{"formula": "Nb3RuN4", "sg": "P-3m1, #164", "xc": "PET-MAD-S 1.6 (machine-learned potential)", "bulk modulus [GPa]": 275}
{"formula": "Hg4MgZnSeTe5", "sg": "Cm, #8", "xc": "SevenNet-l3i5 (machine-learned potential)", "bulk modulus [GPa]": 36}
{"formula": "HgYOSe", "sg": "C2, #5", "xc": "r2SCAN meta-GGA", "remark": "doubtful", "volume [Å³ per atom]": 21.6}
{"formula": "SiW", "sg": "P4/nmm, #129", "xc": "DFT (PBEsol)", "phonon-limited resistivity at 300 K [μΩ cm]": 15.2}
{"formula": "SrNi2Si2N", "sg": "I4/mmm, #139", "case": "+1% uniaxial deformation along [100]", "xc": "MACE-MPA-0 (machine-learned potential)", "energy relative to the unstrained cell [meV/atom]": 0.502, "uniaxial stress, positive in tension [GPa]": 1.083}
{"formula": "ZnScAsSe", "sg": "R3m, #160", "xc": "HSE06 hybrid DFT", "calculated band gap [eV]": 2.30}
{"formula": "Pb2ZnI6", "sg": "P-31m, #162", "xc": "rVV10", "hole mass (harmonic mean over directions) [m_e]": 0.575, "shear modulus (Hill average) [GPa]": 6.74, "Young's modulus (Hill average) [GPa]": 17.88, "elastic constant C11 [GPa]": 33.60, "elastic constant C12 [GPa]": 12.92}
{"formula": "AuMgCuZn", "sg": "F-43m", "xc": "DFT-LDA", "formation energy [eV per atom]": -0.24}
{"formula": "Mg2HgS3", "sg": "Cc, #9", "xc": "r2SCAN meta-GGA", "electron effective mass [electron masses]": 0.26}
{"formula": "ZnHfN2", "sg": "I-42d, #122", "case": "(001) in-plane biaxial strain of +0.8%", "xc": "r²SCAN+D3(BJ)", "static dielectric constant": 11.3}
{"formula": "Co4Zn", "sg": "I4/m, #87", "case": "under 4 GPa pressure", "xc": "r2SCAN meta-GGA", "lattice constant a [Å]": 5.582, "lattice constant c [Å]": 3.537, "density [g/cm³]": 9.072, "mean distance to the nearest neighbour [Å]": 2.457, "shortest distance from Zn to its first shell of neighbours [Å]": 2.502, "longest distance from Zn to its first shell of neighbours [Å]": 2.516}
{"formula": "Zr2NbMo5", "sg": "C2/m", "xc": "r2SCAN meta-GGA", "mean distance from the Zr site to its 14 nearest neighbours [Å]": 3.002}
{"formula": "Sr2Ca2MgCdAs2Sb2", "sg": "Cm, #8", "xc": "MS1", "volume [Å³ per atom]": 30.0}
{"formula": "TiCoAl5", "sg": "P4/mmm", "xc": "HISS", "remark": "without LO-TO splitting", "highest zone-center phonon [cm⁻¹]": 395}
{"formula": "CuPd3Ni4", "sg": "R-3m", "xc": "r²SCAN+rVV10", "remark": "doubtful: it includes the strain energy of another functional's geometry", "energy of mixing from PdNi and CuNi in the R-3m structure [meV/atom]": 14.51}
{"formula": "CaPd2AsP3", "sg": "Imm2, #44", "xc": "PBEsol+DMFT", "largest lasting moment of a d shell in the paramagnet [μB]": 0.000, "largest instantaneous moment of a d shell [μB]": 0.709, "mass enhancement of the quasiparticles": 1.015}
{"formula": "LaPdPt4", "sg": "Cmmm, #65", "xc": "HSE06 hybrid DFT", "remark": "without LO-TO splitting", "highest zone-center phonon [cm⁻¹]": 242}
{"formula": "BaLa2SnO6", "sg": "R3, #146", "case": "-3% uniaxial deformation along [0001]", "xc": "r2SCAN meta-GGA", "energy relative to the unstrained cell [meV/atom]": 3.264, "uniaxial stress, positive in tension [GPa]": -2.028}
{"formula": "LaYAl2", "sg": "Amm2, #38", "xc": "DFT-LDA", "density of states within about 0.2 eV of the Fermi level [states/eV per atom]": 0.981, "mean Fermi velocity [10⁵ m/s]": 2.314}
{"formula": "Hf4PdPt3Ge4", "sg": "P-43m, #215", "xc": "PET-MAD-S 1.6 (machine-learned potential)", "volume [Å³ per atom]": 19.1}
{"formula": "CdZn3Se4", "sg": "P-4m2", "case": "+0.75% biaxial strain in the (110) plane", "xc": "r2SCAN meta-GGA", "energy relative to the unstrained cell [meV/atom]": 0.589, "mean in-plane stress, positive in tension [GPa]": 0.515}
{"formula": "Ga5AlP6", "sg": "P3m1, #156", "xc": "DFT-LDA", "volume [Å³ per atom]": 19.7}
{"formula": "ScInTe2", "sg": "P63/mmc", "xc": "DFT (PBEsol)", "remark": "without LO-TO splitting", "highest zone-center phonon [cm⁻¹]": 251}
{"formula": "beta-Ga2O3", "case": "-2.4% uniaxial deformation along [100]", "xc": "GFN1-xTB (tight binding)", "energy relative to the unstrained cell [meV/atom]": 1.999, "uniaxial stress, positive in tension [GPa]": -2.422}